First-principles data

Within DFT (PBEsol), Y2CdS4 thiospinel (under biaxial strain of +1.5% in the (001) plane) is found to have an effective mass of electrons of 0.22 mₑ.

Within LAK, Sr2NCl [R-3m] (-4.5% biaxial strain in the (0001) plane, other dimensions held) is found to have a theoretical direct gap E_g,dir of 2.080 eV.

orthorhombic BaCaTi2O6 [No. 25] (+4.5% [010] uniaxial strain) was studied in DFT (PBE), where its volume equals 12.9 Å^3/atom.

A 2D form of GeSb2S4 was studied in HSE06@PBE, where its theoretical band gap equals 0.51 eV.

Within DFT (PBEsol), InVO4 [I41/a] (on the lattice of LuVO4) is found to have an average nearest-neighbor distance of 1.826 Å and a mean distance d_avg of the 8 nearest atoms from the In site of 2.304 Å.

KLi2CuO2 [I4mm] was studied in MACE-MPA-0 (machine-learned potential), where its single-crystal elastic constant C44 equals 7.57 GPa, its Poisson's ratio (Voigt–Reuss–Hill average) equals 0.337, its longitudinal wave velocity of the polycrystalline aggregate equals 4.751 km/s, its S-wave velocity of the polycrystalline material equals 2.354 km/s and its elastic-constant Debye temperature T_D equals 329.8 K.

Zr3CN [R3c] was studied in DFT (PBEsol), where its mean density of states in a window of roughly ±0.2 eV centred on E_F equals 0.741 states/eV per atom.

Within DFT (PBEsol), rhombohedral GaAlPAs [No. 160] (under biaxial strain of +1% in the (11-20) plane) (remark: without LO-TO splitting) is found to have a highest-frequency Γ mode without LO–TO splitting of 414 cm^-1.

When unstrained CsO4Cl (Pnma) is measured, the density is 3.33 g/cm³ (277 K). cubic CsO4Cl [F-43m] (+1.6% biaxial strain in the (001) plane) was studied in DFT (PBE), where its volumetric mass density equals 2.853 g/cc, its average nearest-neighbor distance equals 1.786 Å, its min. Cs–1NN distance equals 3.383 Å, its distance from Cs to its farthest first-shell neighbor equals 3.472 Å and its strain along the (001) plane normal equals -0.788 %.

rhombohedral Li8PbO6 [No. 148] (shear strain of +6.75% between the [1-100] and [0001] directions) was studied in DFT (PBEsol), where its strain energy equals 7.841 meV atom⁻¹ and its shear stress equals 4.037 GPa.

tetragonal ScBiO2Se [No. 107] was studied in DFT (PBEsol), where its formation energy equals -1.98 eV per atom.

rhombohedral InGaS3 [No. 161] ((0001) in-plane biaxial strain of +3%, no out-of-plane cell relaxation) was studied in DFT (PBEsol), where its strain energy equals 22.04 meV atom⁻¹ and its ⟨σ_∥⟩ (tension positive) equals 5.452 GPa.

LaYTa2O8 [C2] was studied in r2SCAN meta-GGA, where its formation energy equals -3.53 eV per atom.

Within PBE+D3(BJ), rutile ZnF2 [P42/mnm] (+0.75% shear strain between [001] and [100]) is found to have a strain energy of 0.081 meV atom⁻¹ and a shear stress of 0.252 GPa.

monoclinic TiRuCo2Si8 [No. 10] (at 4 GPa) was studied in PET-OMat-S (machine-learned potential), where its volume equals 13.9 Å^3/atom.

β-Si3N4 (+3% [11-20] uniaxial strain) was studied in DFT (PBE), where its uniaxial stress (+ tensile, − compressive) equals 9.518 GPa.